First-principles data

zinc triflate (ZnC₂S₂O₆F₆) [R3̄, No. 148] was studied in r2SCAN+rVV10, where its energy separation ΔE to the next valence band equals 0.08 eV.
Within r²SCAN, cadmium germanium nitride (CdGeN₂) [Pna2₁, No. 33] is found to have an energy separation ΔE to the next valence band of 0.00 eV.